When a Ga atom (bonded to 4 O; 3.65 Å from the defect) at interstitial H (charge -1; as H on metal; nearest metals Zn at 1.7 Å, Zn at 1.8 Å, Zn at 3.5 Å, Ga at 3.6 Å and In at 3.7 Å) in reduced-density amorphous InGaZnO4 (ρ = 5.24 g cm⁻³) is calculated with r2SCAN (remark: not checked against measurements; a learned potential made the glass; usually not the lowest form at this charge; includes a lasting rearrangement of the glass; without the cell's charged background, about 0.2 eV higher per unit of positive charge; with the core hole its sign may differ), the initial-state Ga 1s binding-energy shift (relative to its element's mean in the defect-free film) is -0.10 eV and the initial-state Ga 1s binding-energy shift (relative to the same atom without the defect) is -0.16 eV.